Computed values

bismuth oxytelluride [No. 164] by r2SCAN+D4 -> net spin moment 0.00 μ_B/atom
AgBaTe3Y [No. 63] by GGA-PBE -> net spin moment 0.00 μ_B/atom
Cl11Cs7Sn2 [No. 25] by r2SCAN+rVV10 -> net spin moment 0.00 μ_B/atom
cubic Laves phase Al2Lu [No. 227] by r²SCAN -> net spin moment 0.00 μ_B/atom
AgLi2NaO12Ta4 [No. 71] by r²SCAN -> net spin moment 0.00 μ_B/atom
EuPSn [No. 129] by r²SCAN -> net spin moment 2.24 μ_B/atom
Ca2Li2Sr [No. 139] by r²SCAN -> net spin moment 0.00 μ_B/atom
ThMnP [Pnma] by r²SCAN -> net spin moment 1.03 μ_B/atom
Ba2BiNbO6 [No. 148] by r2SCAN+rVV10 -> net spin moment 0.00 μ_B/atom
rubidium fluoroborate [No. 121] by r²SCAN -> net spin moment 0.00 μ_B/atom
LiCa2AuO4 [P4/mmm] by r²SCAN -> net spin moment 0.00 μ_B/atom
Cu2Si2Y [No. 129] by r²SCAN -> net spin moment 0.00 μ_B/atom
Be3H4Cl2 [C2] by HSE -> net spin moment 0.00 μ_B/atom
AlLiO4Si [No. 82] by r²SCAN -> net spin moment 0.00 μ_B/atom
S4SiSr2 [No. 40] by r²SCAN -> net spin moment 0.00 μ_B/atom
ordered Cs0.5Li1.5Te [No. 12] by r²SCAN -> net spin moment 0.00 μ_B/atom
Mg4N5Re [No. 2] by GGA-PBEsol -> net spin moment 0.00 μ_B/atom
C49 hafnium disilicide [No. 63] by r²SCAN -> net spin moment 0.00 μ_B/atom
CrF6Re [No. 139] by r2SCAN+U -> net spin moment 0.00 μ_B/atom
Cl2CrI2Rb2 [No. 64] by r2SCAN+rVV10 (remark: the magnetic order is undecided) -> net spin moment 0.57 μ_B/atom
Co4LaMn [No. 65] by GGA-PBE -> net spin moment 1.49 μ_B/atom
Tl4TeO5 [P-1] by r2SCAN+rVV10 -> net spin moment 0.00 μ_B/atom
ZnMn2O4 [I41/a] by GGA-PBE -> net spin moment 0.00 μ_B/atom
Fe4Ge2Y [No. 58] by GGA-PBE -> net spin moment 0.00 μ_B/atom